| crystal | space group | system | functional | remark | result |
|---|---|---|---|---|---|
| Co4NiPtGa6 | I4/mmm | at p = 10 GPa | HISS | - | volume 11.4 Å³/atom |
| Ba2Sn3O8 | C2/m | (001) biaxial strain, ε = +1.5% | vdW-DF-cx | - | energy relative to the unstrained cell 2.551 meV/atom; mean in-plane stress, positive in tension 1.792 GPa |
| In2GaPSb2 | P3m1 | - | PBEsol0 | doubtful: the k-mesh, or the interpolation on it, may be too coarse | calculated band gap 0.44 eV |
| Al4NP3 | P-4m2 | - | GGA-PBEsol | - | mean electron effective mass 0.24 m_e |